Calculations on Al3Ga5Te2Se2S4 (P1) with GGA-PBE yield a calculated band gap of 1.20 eV.